Calculated properties

formula & case & theory & remark & result \\
\hline
corundum (Al$_{2}$O$_{3}$) & C$_{Al}$-Ga$_{Al}$ associate, charge +3, spin 1, about C1 symmetry, nucleus: Al with 6 O at 1.83 to 2.00 Å, 3.26 Å from the atom with the most spin & r2SCAN on HSE06 geometries & the isotropic part lacks core polarization & ²⁷Al isotropic hyperfine coupling constant -13.0 MHz; b(²⁷Al) = (A$_{∥}$ − A$_{iso}$)/2 0.50 MHz \\
zb-GaN:Be,Ti with Be on 16.7% and Ti on 16.7% of cation sites & fully relaxed, single Ga$_{32}$Be$_{8}$Ti$_{8}$N$_{48}$ SQS & r2SCAN & the same calculation in HSE06 missed its lab check & theoretical bandgap energy (counting any defect levels) 2.50 eV \\
the reaction NbF5* → NbF4* + F* on Si-terminated NbSi2(10-12) precovered with 6.5 CH3 per nm² & 1.53 nm² cell & rev-vdW-DF2 & this method missed its lab check on clean surfaces' barriers; the surface itself rearranges; an adsorbed state may be short-lived; the layer rearranges into a higher form than its reference, and a lower one may exist; may include a further rebuilding of the surface; only an estimate, as no saddle converged & E$_{TS}$ − E$_{IS}$, with the adsorbed reactant as initial state 1.06 eV \\
clean GaN(10-10) & reaction NH3(g) → NH2* + H* (dissociative adsorption; NH2 goes to the B atom and H to the N atom) at two bonded surface atoms (bare B and bare N), 1.32 nm² cell & HSE06-D3(BJ)//r2SCAN+rVV10 & r2SCAN+rVV10 missed its lab check on barriers; a higher saddle may lie on the way & apparent activation energy (TS relative to the separated reactants) 0.03 eV; activation energy of the reverse reaction 1.30 eV \\